Computed values

At the DFT-HSE06 level, SrSnB2S6 (space group R-3) shows an optical dielectric constant of 5.39, a refractive index of 2.32, an optical anisotropy Δn of 0.496, a reflectivity below the band gap of 0.158 and an electronic polarizability of 32.1 Å³ per formula unit. According to DFT-HSE06, rhombohedral ScBiSe3 (space group R3m) has an optical dielectric constant of 9.94, a refractive index of 3.15, an optical anisotropy Δn of 0.536, a reflectivity below the band gap of 0.269 and an electronic polarizability of 23.6 Å³ per formula unit. At the DFT-r2SCAN level, rhombohedral YNaS2 (space group R-3m) shows an optical dielectric constant of 4.74, an ionic dielectric constant ε_ion of 7.49, a refractive index of 2.18, an optical anisotropy Δn of 0.256, a reflectivity below the band gap of 0.137 and an electronic polarizability of 12.0 Å³ per formula unit. According to DFT-HSE06, hexagonal WO3 (space group P6_3/mcm) has an optical dielectric constant of 4.61, a refractive index of 2.15, an optical anisotropy Δn of 0.232, a reflectivity below the band gap of 0.133 and an electronic polarizability of 7.83 Å³ per formula unit. In experiments on WO3 (P21/c), the electronic permittivity is 5 (300 K), the refractive index is 2.3 and the size of the birefringence is 0.42 (single crystal, 298 K, maximum birefringence, modified Chaulnes method). According to DFT-r2SCAN, TiSn9O20 (space group C2/m) has an optical dielectric constant of 4.32, an ionic dielectric constant ε_ion of 10.4, a refractive index of 2.08, an optical anisotropy Δn of 0.120, a reflectivity below the band gap of 0.123 and an electronic polarizability of 44.9 Å³ per formula unit. At the DFT-HSE06 level, farringtonite Mg3P2O8 (space group P2_1/c) shows an optical dielectric constant of 2.35, a refractive index of 1.53, an optical anisotropy Δn of 0.016, a reflectivity below the band gap of 0.044 and an electronic polarizability of 11.7 Å³ per formula unit. When it is measured, the refractive index is 1.54 (farringtonite, at 589 nm, least principal value). According to DFT-r2SCAN, ThNCl (space group P4/nmm) has an optical dielectric constant of 5.45, an ionic dielectric constant ε_ion of 17.2, a refractive index of 2.33, an optical anisotropy Δn of 0.188, a reflectivity below the band gap of 0.160 and an electronic polarizability of 8.35 Å³ per formula unit. At the DFT-r2SCAN level, Pb3V2O8 (space group P21/c) shows an optical dielectric constant of 4.99, an ionic dielectric constant ε_ion of 41.6, a refractive index of 2.23, an optical anisotropy Δn of 0.104, a reflectivity below the band gap of 0.146 and an electronic polarizability of 27.5 Å³ per formula unit. At the DFT-HSE06 level, SrInTaO5 (space group C2/c) shows an optical dielectric constant of 3.73, a refractive index of 1.93, an optical anisotropy Δn of 0.051, a reflectivity below the band gap of 0.101 and an electronic polarizability of 13.6 Å³ per formula unit. According to r2SCAN+rVV10 and PBEsol+U, tetragonal MnMgTe2 (space group P-4m2) has an optical dielectric constant of 6.14, an ionic dielectric constant ε_ion of 2.15, a refractive index of 2.48, an optical anisotropy Δn of 0.019, a reflectivity below the band gap of 0.181 and an electronic polarizability of 19.4 Å³ per formula unit. According to r2SCAN and PBEsol+U, tetragonal CoCu2Ba2O2S2 (space group I4/mmm) has an optical dielectric constant of 7.58, an ionic dielectric constant ε_ion of 10.0, a refractive index of 2.75, an optical anisotropy Δn of 0.113, a reflectivity below the band gap of 0.218 and an electronic polarizability of 25.5 Å³ per formula unit. According to DFT-HSE06, triclinic SrB4O6F2 (space group P-1) has an optical dielectric constant of 2.20, a refractive index of 1.48, an optical anisotropy Δn of 0.125, a reflectivity below the band gap of 0.038 and an electronic polarizability of 10.9 Å³ per formula unit. According to r2SCAN and r2SCAN+rVV10, triclinic YPS4 (space group P-1) has an optical dielectric constant of 4.89, an ionic dielectric constant ε_ion of 3.06, a refractive index of 2.21, an optical anisotropy Δn of 0.312, a reflectivity below the band gap of 0.142 and an electronic polarizability of 19.1 Å³ per formula unit. According to DFT-r2SCAN, cubic K3SbO3 (space group P2_13) has an optical dielectric constant of 2.89, an ionic dielectric constant ε_ion of 4.14, a refractive index of 1.70, an optical anisotropy Δn of 0.000, a reflectivity below the band gap of 0.067 and an electronic polarizability of 13.5 Å³ per formula unit. At the DFT-HSE06 level, orthorhombic TlClO4 (space group Pnma) shows an optical dielectric constant of 2.68, a refractive index of 1.64, an optical anisotropy Δn of 0.007, a reflectivity below the band gap of 0.058 and an electronic polarizability of 8.56 Å³ per formula unit. Experiment gives TlClO4 (Pnma) a refractive index of 1.6541 (at 589 nm, greatest principal value). According to r2SCAN+U and r2SCAN+U+rVV10, NiO2 (space group R-3m) has an optical dielectric constant of 9.44, an ionic dielectric constant ε_ion of 2.85, a refractive index of 3.07, an optical anisotropy Δn of 1.515, a reflectivity below the band gap of 0.259 and an electronic polarizability of 5.13 Å³ per formula unit.